Simulation summary

Formula  Symmetry  System  Functional  Remark  Result
Sr2PdTiO6  I4/m  -  r2SCAN + spin-orbit coupling  The undoped crystal's own electrons and holes change the coefficient by 10 μV/K or more up to 10¹⁸ per cm³ at 600 K and up to 10¹⁹ at 900 K, and the second set's often at heavier doping and lower temperature too. Those values, of which some even have their sign reversed, hang on the gap, and on giving electrons and holes the same relaxation time. r2SCAN usually makes a gap too narrow. HSE06 gives these bands a gap of 2.27 eV  intrinsic carrier conc. (T = 600 K) 2.6e+16 per cm³; intrinsic carrier conc. (T = 900 K) 1.3e+18 per cm³
Mn2HfSe6  C2/m  -  r2SCAN+rVV10  without LO-TO splitting  highest phonon wavenumber at q = 0 (without LO–TO splitting) 287 1/cm
SmCuO2  R-3m  electrons  HSE  -  max. power factor/τ (T = 300 K) 12 ×10¹⁰ W/(m K² s); max. power factor/τ (T = 600 K) 31 ×10¹⁰ W/(m K² s); max. power factor/τ (T = 900 K) 54 ×10¹⁰ W/(m K² s)
ZnInGaTe2Se2  C2  -  r2SCAN + spin-orbit coupling  -  intrinsic conductivity per unit relaxation time (σ/τ) along the best-conducting principal axis at T = 600 K 3.9e-05 ×10¹⁸ per Ω m s; intrinsic conductivity per unit relaxation time (σ/τ) along the best-conducting principal axis at T = 900 K 0.0040 ×10¹⁸ per Ω m s; undoped electrical conductivity normalised by relaxation time τ (second principal axis, 600 K) 1.9e-05 ×10¹⁸ per Ω m s; undoped electrical conductivity normalised by relaxation time τ (second principal axis, 900 K) 0.0020 ×10¹⁸ per Ω m s; undoped electrical conductivity over relaxation time along the third principal axis at 600 K 1.7e-05 ×10¹⁸ per Ω m s; undoped electrical conductivity over relaxation time along the third principal axis at 900 K 0.0019 ×10¹⁸ per Ω m s